DFT results

DFT (r2SCAN) run on K₂BaPtO₄ (potassium barium platinum oxide) (space group I4̄m2) finished: 193 nm refractive index = 2.254, k (193 nm) = 0.764
DFT (r2SCAN) run on SnCdSSe (space group P2/m), -2.4% biaxial strain in the (001) plane, other dimensions held finished: 193 nm refractive index = 1.098, k (193 nm) = 1.998
DFT-PBEsol run on In₃Ga₅Sb₅As₃ (space group Pmm2) (remark: doubtful) finished: 193 nm refractive index = 0.742
DFT (r2SCAN) run on InNbP₂O₈ (space group C2/m), at 3 GPa finished: 193 nm refractive index = 1.741, k (193 nm) = 0.945
DFT (r2SCAN) run on Ir-Hg-Ga compound Ir₂HgGa (space group Fm3̄m) finished: 193 nm refractive index = 2.505, k (193 nm) = 2.498
DFT (r2SCAN) run on Mg₄Pt₂GaGe (magnesium platinum gallium germanide) (space group P6̄m2) (remark: doubtful: two programs disagree under PBEsol) finished: 193 nm refractive index = 1.328
DFT-PBEsol run on PdIn₂F₅ (palladium indium fluoride) (space group P4/mmm), -1% biaxial strain in the (001) plane finished: 193 nm refractive index = 1.371, k (193 nm) = 1.497
DFT (r2SCAN) run on Ag2AuCu5 (space group Amm2) (remark: doubtful: two programs disagree under PBEsol) finished: 193 nm refractive index = 1.117
LAK run on Sr₂Pt₄Si₃ (strontium platinum silicide) (space group I4̄m2) finished: 193 nm refractive index = 1.448, k (193 nm) = 1.572
DFT-PBEsol run on Ru-Cu-Al compound RuCuAl₃ (space group I4mm) (remark: doubtful: two programs disagree under PBEsol) finished: 193 nm refractive index = 1.398
DFT (r2SCAN) run on Ba₃In₂O₆ (barium indium oxide) (space group I4/mmm) finished: 193 nm refractive index = 2.393, k (193 nm) = 0.855, strong-absorption onset (α = 10 μm⁻¹) = 3.861 eV
DFT-PBEsol run on CaHfPb₂O₆ (calcium hafnium lead oxide) (space group F4̄3m) finished: 193 nm refractive index = 2.013, k (193 nm) = 1.442, mean long-wavelength refractive index = 2.408, birefringence n∥ − n⊥ relative to the optic axis = 0.000
DFT (r2SCAN) run on MgZnSiAl₂ (space group I4mm) (remark: doubtful) finished: 193 nm refractive index = 0.364
DFT-PBEsol run on PbN3I (space group P21/m) finished: 193 nm refractive index = 1.163, k (193 nm) = 1.672, mean long-wavelength refractive index = 2.597
DFT (r2SCAN) run on ZrRuSi (zirconium ruthenium silicide) (space group P6̄2m), +4.5% uniaxial strain along [11-20] finished: 193 nm refractive index = 1.927, k (193 nm) = 1.883
DFT-PBEsol run on Ce-Ni-Pb compound CeNiPb (space group P6₃/mmc) finished: 193 nm refractive index = 1.188, k (193 nm) = 2.423
DFT-PBEsol run on LaHfSbO₆ (space group P312) finished: 193 nm refractive index = 2.661, k (193 nm) = 0.709, mean long-wavelength refractive index = 2.033, birefringence n∥ − n⊥ relative to the optic axis = -0.136
DFT-PBEsol run on W-V compound W₅V₃ (space group Cmmm) finished: 193 nm refractive index = 0.993
DFT-PBEsol run on Y2Pt4ZnGa3 (space group P-4m2) (remark: doubtful: two programs disagree under PBEsol) finished: 193 nm refractive index = 1.468
DFT-PBEsol run on CsClF₆ (space group R3̄m) (remark: doubtful: two programs disagree under PBEsol) finished: 193 nm refractive index = 2.568, k (193 nm) = 0.050
DFT-PBEsol run on Tl2Al2Se3S (space group Pm) (remark: doubtful) finished: 193 nm refractive index = 1.622
PBEsol+D3(BJ) run on CdPbSeTe (space group P4/nmm) finished: 193 nm refractive index = 1.250, k (193 nm) = 1.668